{"compound": "CaNa3Cs4SbTe3", "space_group": "#12", "method": "HSE06+D3", "ΔHf [eV per atom]": -1.13}
{"compound": "Ti5N4", "space_group": "#87", "method": "r2SCAN", "ΔHf [eV per atom]": -1.81}
{"compound": "Ga2Ba6TeO12", "space_group": "#69", "method": "r2SCAN+rVV10", "ΔHf [eV per atom]": -2.61}
{"compound": "Mo6KO12", "space_group": "#87", "method": "HSE06", "ΔHf [eV per atom]": -1.92}
{"compound": "In3TlP4S16", "space_group": "#81", "method": "HSE06+D3", "ΔHf [eV per atom]": -0.41}
{"compound": "WHf3C4", "space_group": "#221", "method": "r2SCAN", "ΔHf [eV per atom]": -0.75}
{"compound": "Rh4FeMn2Sb", "space_group": "#123", "method": "r2SCAN", "ΔHf [eV per atom]": -0.42}
{"compound": "Sn3Ti4CaO12", "space_group": "#11", "method": "r2SCAN", "ΔHf [eV per atom]": -2.71}